When RhAsTe (space group P2₁3, cubic) is calculated with r2SCAN+rVV10, the Vzz(As) is 18.45 10²¹ V/m², the field-gradient asymmetry (Vxx − Vyy)/Vzz at the As nucleus is 0.00, the ν_NQR(⁷⁵As) is 69.38 MHz and the CQ(⁷⁵As) is 138.76 MHz.